| Compound | Space group | Case | Method | VBM depth below vacuum [eV] |
|---|---|---|---|---|
| SrLaCuSe3 | P21/m | (010) surface, 6.2 Å film | HSE06 | 4.92 |